First-principles data

| compound | space group | system | method | N–Hf bond length at the defect [Å] |
|---|---|---|---|---|
| hexagonal La2O3 | P-3m1 | Hf on La's site next to N on O's site, charge 0, at a 4-fold site of O, C3v symmetry | RPBE at r2SCAN's lattice | 1.976 |